Computed values

At the DD-PBE0 on HSE06 geometries level, Cd on Ga's site next to Mg on Ga's site in wurtzite GaN (P63mc) (charge 0, spin 1, about Cs symmetry, nucleus: Ga with 4 N at 1.92 to 1.95 Å, 3.82 Å from the atom with the most spin, mean of 2 alike) (remark: the isotropic part lacks core polarization) shows an A_iso(⁶⁹Ga) of -17.9 MHz and an anisotropic part (A∥ − a_iso)/2 of the ⁶⁹Ga hyperfine interaction of 1.21 MHz.